## InAl4As4Sb in I-4m2, tetragonal, (001) biaxial strain, ε = +2.4%
LAK results
computed Eg (direct): 1.636 eV

## NbMn2Te6 in C2/m, monoclinic
r2SCAN+rVV10 results
remark: doubtful: it relaxed to a cell whose proportions differ from the given one's by over 8%; without LO-TO splitting
ω_max(Γ): 227 cm-1

## Pb4MgS5 in I4, tetragonal
PBEsol results
lowest optical-branch frequency at the BZ center (negative for an imaginary mode): 47.21 cm-1

## C6H9FO4 in P212121, at 4 GPa
GW (G0W0 from r2SCAN) results
computed Eg (direct): 7.679 eV

## TaCo in Pnma, orthorhombic
HSE06 results
E_form: 0.03 eV/atom

## La6Al2O in Fm-3m, cubic
MACE-MPA-0 (machine-learned potential) results
longitudinal wave speed cL in a polycrystal: 3.542 km s⁻¹
isotropic aggregate VS: 1.835 km s⁻¹
elastic Debye temperature θD: 200.7 K

## Ga5Al3Sb8 in Amm2, orthorhombic
HSE06 results
computed Eg (direct): 1.187 eV

## C6H7FO3 in P1, triclinic
rVV10 results
E_form: -0.40 eV/atom